Calculated properties

r2SCAN predicts that Ba2Mg4Ga3Al [P-4m2] has a quadrupole coupling size (Al) of 9.34 MHz and a highest NQR line (Al) of 2.80 MHz.
r2SCAN gives Mg2Pd2Au7 [No. 71] an interband ε2 (0.5 eV) of 68, an interband ε2 (0.75 eV) of 30, an interband ε2 (1 eV) of 29, an interband ε2 (1.25 eV) of 29, an interband ε2 (1.5 eV) of 20 and an interband ε2 (2 eV) of 14.
HSE06 predicts that Rb3SrMg2F9 [No. 164] has a calculated least direct gap of 9.00 eV and a calculated band gap with spin-orbit coupling of 8.92 eV.
HSE06 predicts that CsSrNp2O7 [No. 123] has a calculated least direct gap of 2.32 eV.
r2SCAN predicts that Sc3IrCu2Al3 [No. 189] has a unscreened plasma energy of free electrons of 3.67 eV, a least unscreened plasma energy over polarisations of 3.15 eV, a lowest plasmon of 15.15 eV, a plasmonic quality −ε1/ε2 at 633 nm of 0.07, a sunlight absorbed by an opaque piece of 41 % and a daylight through a 10 nm film of 32 %.
r2SCAN gives Ca5Sn4 [C2/m] an elastic constant (C44) of 30.7 GPa, an elastic constant (C55) of 30.1 GPa, an elastic constant (C66) of 27.9 GPa, an elastic constant (C15) of -4.3 GPa, an elastic constant (C25) of 2.9 GPa and an elastic constant (C35) of -11.6 GPa.
r2SCAN predicts that TiFe6Ge6 [No. 191] has an elastic constant (C11) of 273 GPa, an elastic constant (C12) of 78.3 GPa, an elastic constant (C13) of 68.6 GPa, an elastic constant (C33) of 301 GPa and an elastic constant (C44) of 73.3 GPa.
r2SCAN gives BaMg3Au [No. 11] a states at Fermi level with spin-orbit coupling of 0.47 per eV per atom.